Calculated properties

When the (110) surface of chalcopyrite AgInSe2 in I-42d (8.6 Å film) is calculated with WC (remark: doubtful: it includes the strain energy of another functional's geometry), the E_surf is 0.33 J m-2.